orthorhombic Zr₅Ti₃Au₂Ag₂ (space group Imm2); r2SCAN; density of states N(E) averaged over approximately E_F ± 0.4 eV: 0.711 states/eV per atom; mixing enthalpy with respect to P4/mmm Zr₄AuAg and P4/mmm Ti₄AuAg: 27.9 meV/atom
B2 CoFe (space group Pm-3m), Re_Co center, substituted fraction x = 1/16; r2SCAN; cell length a: 2.849 Å; ⟨d⟩ from the doped site to its 8 NNs: 2.514 Å; relative variation of the volume per atom: 1.249 %
Nb2Ni3Si (space group R-3m), neutral Nb vacancy, 24-atom cell, from the pure elements; MS-B86bl (remark: doubtful: it includes the strain energy of another functional's geometry); formation enthalpy: 2.4 eV
triclinic CdHgZnS₃ (space group P1); HSE06@PBE; calculated widest band gap in the vicinity of the Fermi level: 1.543 eV; calculated ε(lowest unoccupied) − ε(highest occupied): 1.543 eV
orthorhombic Sc₅Bi(010) (space group Cmmm), slab thickness = 7.0 Å; HISS (remark: doubtful: it includes the strain energy of another functional's geometry); surface energy: 1.5 J/m2
orthorhombic Ba₄BiI₅ (space group Immm), v_I⁰ center (6-fold site), 30-atom cell, chemical potentials of the pure elements; WC (remark: doubtful: it includes the strain energy of another functional's geometry); formation enthalpy: 4.7 eV
monoclinic Hg₃Se₂Te (space group Cc), As_Te center, substituted fraction x = 1/6; r2SCAN; energy of substitution: 1.0 eV
orthorhombic Ca₂MgTeS₂ (space group Immm); r2SCAN+D3(BJ); harmonic mean of the directional hole effective masses: 0.432 m0; median optical transition energy: 6.216 eV
tetragonal ErMn₂Si₂(100) (space group I4/mmm), slab thickness = 3.8 Å; r2SCAN+SOC; work function φ: 4.1 eV
tetragonal SrAuAs (space group I4₁md); LDA; density of states N(E) averaged over approximately E_F ± 0.2 eV: 0.290 states/eV per atom
LiF (space group I4/mmm), neutral F vacancy, under -1.6% of biaxial strain in the (001) plane, 32-atom cell; PBEsol; average outward movement of the atoms coordinating the defect site: 0.029 Å; displacement d_max of the most displaced host atom: 0.042 Å
scheelite-type ScVO4 (space group I41/a), Te substituting for V, 1 in 4; SCAN+rVV10 (remark: doubtful: it includes the strain energy of another functional's geometry); energy of substitution: 6.3 eV
orthorhombic BaTiO₃ (space group Amm2), S_O center (next to 2 Ti), substituted fraction x = 1/24; PBEsol; energy of substitution: 4.0 eV
tetragonal AgIn₂PTe₂ (space group I-4m2); vdW-DF-cx; volume per atom: 31 Å3/atom
beta-LiAlH₄, Zn_Al center, Zn doping level: 25%; HSE06; calculated widest band gap in the vicinity of the Fermi level: 3.348 eV; calculated ε(lowest unoccupied) − ε(highest occupied): 0.000 eV
monoclinic Au₄Cu₂Zn₃(010) (space group C2/m), slab thickness = 5.7 Å; HISS; calculated energy band gap: 0.0 eV
CaAg2Ga (space group R-3m), (10-10) surface, 5.2 Å film; r2SCAN+D3(BJ); work function φ: 3.3 eV
orthorhombic Ni₃GeSe₄ (space group Amm2); SOGGA11; density of states N(E) averaged over approximately E_F ± 0.4 eV: 0.837 states/eV per atom
monoclinic Hf₅Zr₂N₂ (space group C2/m), O_N center, substituted fraction x = 1/8; r2SCAN+D3(BJ) (remark: doubtful: it includes the strain energy of another functional's geometry); energy of substitution: -1.7 eV
RuPt (space group R-3m); PBEsol; density of states N(E) averaged over approximately E_F ± 0.4 eV: 1.288 states/eV per atom
Y6Rh5Ga (space group Immm), (001) surface, 7.2 Å film; r2SCAN; surface energy: 1.3 J/m2
monoclinic Pt₂Fe₃Si₂ (space group C2/m); PBEsol+DMFT; largest long-lived d-shell local moment in the paramagnetic state: 1.773 μB; max. d-shell μ_inst: 2.325 μB; m*/m_band: 3.668
chalcopyrite CuInS₂, Ca_Cu center, substituted fraction x = 1/8; HSE06; calculated widest band gap in the vicinity of the Fermi level: 1.056 eV; calculated ε(lowest unoccupied) − ε(highest occupied): 0.000 eV; vs experiment: undoped CuInS2 (I-42d): band gap = 1.53 eV (bulk)
hexagonal Mo₃VSe₈ (space group P-6m2), Cr_Mo center (site 2 of 2), substituted fraction x = 1/9; r2SCAN (remark: doubtful: it includes the strain energy of another functional's geometry); energy of substitution: 1.0 eV
monoclinic WTi₃Mo₂C₆ (space group C2/m), v_Ti⁰ center (site 2 of 2), cell size N_atoms = 36; HSE06; density of states N(E) averaged over approximately E_F ± 0.4 eV: 0.236 states/eV per atom
trigonal Cd₆Zn₂S₂AsSe₅ (space group P3m1), distant pair; PBEsol (remark: doubtful); net μ_spin per cell: 0.179 μB; max. atomic spin moment m_s: 0.027 μB; pair binding energy (negative = bound): 0.033 eV
tetragonal CsGdTe₄ (space group P4/nbm), Gdᵢ⁰ center, cell size N_atoms = 24; PBEsol; displacement d_max of the most displaced host atom: 0.578 Å
hexagonal VS(11-20) (space group P-6m2), slab thickness = 6.2 Å; LDA (remark: doubtful: it includes the strain energy of another functional's geometry); surface energy: 1.9 J/m2
wurtzite MgTe (space group P6₃mc); SG4; calculated widest band gap in the vicinity of the Fermi level: 2.381 eV; calculated ε(lowest unoccupied) − ε(highest occupied): 2.381 eV; vs experiment: band gap = 3.49 eV (β, wurtzite, direct)
monoclinic Hf₂Zr₂S₃Se₅ (space group Pm), In_Zr center (next to 1 S and 5 Se), substituted fraction x = 1/4; HSE06+D3(BJ); calculated widest band gap in the vicinity of the Fermi level: 1.021 eV; calculated ε(lowest unoccupied) − ε(highest occupied): 0.000 eV
orthorhombic PbZrO₃ (space group Imma), Oᵢ⁰ center, cell size N_atoms = 30; PBEsol; net μ_spin per cell: 2 μB; max. atomic spin moment m_s: 0.930 μB
hexagonal Ti₆VSb₂ (space group P-62m), Pb_Sb center, substituted fraction x = 1/6; HSE06; density of states N(E) averaged over approximately E_F ± 0.4 eV: 0.680 states/eV per atom